Calculated properties

| Crystal | Symmetry | Case | Method | Remark | Result |
|---|---|---|---|---|---|
| adsorbate-free Ru(0001) | - | C atom (bonded to H, O and 2 C; C-O 1.42 Å, C-C 1.52 Å) of intact adsorbed Hf(OiPr)4, coverage 0.63 × 10¹⁴ cm⁻² | r²SCAN on r²SCAN+rVV10 geometries | - | Bader charge of C (ground state) 0.60 e |
| amorphous phase of Ga2O3 | - | reaction Ga-O + HBr → Ga-Br + H-O of one molecule with one Ga-O bond, at one Ga–O bond of 1.96 Å, chosen for a low-energy transition state, attacked Ga 5-coordinate in O, leaving O 3-coordinate in Ga at 95° and 106° to the bond, reactant structure without the molecule | r²SCAN+rVV10 | a learned potential made the glass | Bader charge of the attacked Ga 1.94 e; Bader charge of the leaving O -1.29 e |
| fourth transition state in the aqueous cleavage of the Si-N bond of Si(NH2)2F-N(SiH3)2 (a cluster model of silicon nitride) by H3PO4 with H3O⁺ | - | 3 further explicit waters, etchant at 1 mol/L, its parts already together, associative path; at this point: H transfer | ωB97M-V/SMD//B3LYP-D4 | - | Si-N Wiberg bond order (bond to the leaving group) 0.63; intrinsic atomic orbital charge on the central Si 1.79 e; intrinsic atomic orbital charge on the leaving N -1.32 e |
| In-Ga-Zn oxide (amorphous, 1:4:1 metal atomic ratio) | - | O atom (of a hydroxyl; neighbours Ga at 1.94 Å (which has 5 O), In at 2.36 Å (6 O); H at 0.968 Å; 0.97 Å from the defect) at interstitial H (charge -1; as a hydroxyl; nearest metals Ga at 2.4 Å, Ga at 2.7 Å, In at 2.8 Å, In at 3.0 Å and Ga at 3.1 Å) | LAK on r²SCAN geometries | such values missed their lab check; a learned potential made the glass; metals trap two of the electrons, and in HSE06 such forms are almost never as stable as charge +1; the sign means little, as η is near 1 | quadrupole coupling C_Q of ¹⁷O 7.18 MHz; field-gradient asymmetry η 0.95 |
| bcc Ta | - | Hf_Ta | r2SCAN | the same calculation in PBEsol missed its lab check | relaxation volume 3.4 Å³; slope of the formation energy with tensile biaxial strain in the (110) plane -42 meV/%; slope of the formation energy with tensile strain under uniaxial stress along [100] -11 meV/% |
| SiHCl3* → SiCl3* + H* step on Si-terminated TaSi2(10-12) at a CH3O precoverage of 7.9 nm⁻² | - | 1.53 nm² surface supercell | optB88-vdW//rev-vdW-DF2 | the same calculation in rev-vdW-DF2 missed its lab check on clean surfaces' barriers; the surface itself rearranges; the layer rearranges into a lower form than its reference; an adsorbed state may be short-lived; the layer has a lower arrangement that the search missed; counts from the reactant's rearranged layer; the search may have missed a lower arrangement of the layer; may include a further rebuilding of the surface; the barrier may be too low, as DFT didn't follow the whole path | activation barrier from the adsorbed reactant 0.56 eV |
| In-Ga-O in the amorphous phase (In:Ga at. ratio 2:1) | - | O atom (bonded to 3 In and 1 Ga; 3.40 Å from the defect) at interstitial H (charge +1; as a hydroxyl; nearest metals Ga at 2.4 Å, In at 2.6 Å, Ga at 2.9 Å, In at 2.9 Å and In at 3.1 Å) | LAK on r²SCAN geometries | such values missed their lab check; a learned potential made the glass | quadrupole coupling C_Q of ¹⁷O -0.73 MHz |
| otherwise H-covered Si(111) | - | band of the scissor of BH2 bonded to Si (one mode per cell) at the reacting site after the step BH3(g) → BH2* + H* (at two neighbouring top atoms (bare Si and bare Si)), 1.2 nm² cell | rev-vdW-DF2 | the product may have lower forms | harmonic wavenumber 1104 cm-1 |
| W(NtBu)2(NMe2)2 adsorbed on bare rutile SnO2(110) | - | non-dissociative adsorption, θ = 0.58 nm⁻² | r²SCAN+rVV10 | partly dissociated, with a bond stretched by over 18%; the gap nearly closes, so it's sensitive to the cell and method | nonlocal dispersion term of the adsorption energy -1.19 eV |
| a single Ti adatom on hydroxylated α-Al2O3(0001), with 15.3 bridging OH per nm² | - | including any reaction with the surface | HSE06+D3(BJ)//r²SCAN+rVV10 | the same calculation in r2SCAN+rVV10 missed its lab check; includes the adatoms' reaction with the surface's H; it reacts with the surface, and a lower structure may well be missing | binding energy against the free atom (positive if bound) 5.82 eV |
| monoclinic HfO2(001) on amorphous SiO2 | - | O atom (bonded to 1 H at 0.97 Å and 2 Hf at 2.00 to 2.30 Å; bonded to the added H; 0.2 Å into the monoclinic HfO2 from the interface) at interstitial H (charge +1; 0.5 Å into the amorphous SiO2 from the interface) in a stack | r²SCAN ΔSCF on HSE06 geometries | atoms' shifts narrowly missed their lab check; one small model of the interface | core-level O 1s binding-energy shift (relative to the same atom without the defect) 2.88 eV |
| In-Ga-Zn oxide (amorphous, 3:1:2 metal atomic ratio) | - | O atom (bonded to 1 In and 2 Ga; 3.63 Å from the defect) at two interstitial H from a split H2 (charge 0; as one H on metal and a hydroxyl; the metals nearest to either H are Zn at 1.6 Å, Zn at 1.9 Å, Ga at 2.3 Å, Zn at 2.5 Å and In at 2.7 Å) | r2SCAN | such values missed their lab check; a learned potential made the glass; includes a lasting rearrangement of the glass | quadrupole coupling C_Q of ¹⁷O 5.62 MHz; field-gradient asymmetry η 0.35 |
| diamond-cubic Ge | Fd-3m | nearest-neighbor As_Ge–B_Ge pair, exp. lattice, q = 0, C3v | PBEsol | - | mean distance from B to 3 Ge neighbours (for the defect's B, 64-site cell, one k-point) 2.148 Å |
| amorphous-phase ZrF4 | - | reaction Zr* + 4 F* + 3 Hhfac(g) → Zr vacancy + ZrF(hfac)3(g) + 3 HF(g) at a top Zr atom (originally bonded to 6 F), surface unit cell of 1.39 nm² | RPBE//r²SCAN+rVV10 | r2SCAN+rVV10 missed its lab check on which materials etch; one site of one small amorphous model | overall reaction energy per atom removed 2.23 eV |
| In-Ga-Zn oxide (amorphous, 1:3:6 metal atomic ratio) | - | Ga atom (bonded to 4 O at 1.79 to 1.92 Å), defect-free quenched configuration #8 | HSE06 on r²SCAN geometries | such values missed their lab check; a learned potential made the glass | quadrupole coupling C_Q of ⁷¹Ga 16.6 MHz |
| Co | Fm-3m | F-O pair (F off-centre on a vacant Co site and interstitial O), 108-site supercell, 3.79 Å apart, sharing 1 host neighbour, F beside 4 Co, O beside 6 Co | PBEsol on rescaled r²SCAN geometries | not checked against measurements; may include binding to the vacancy beside F; the interaction reaches far, so further shells and periodic images may matter | binding energy (positive if they attract) -0.029 eV |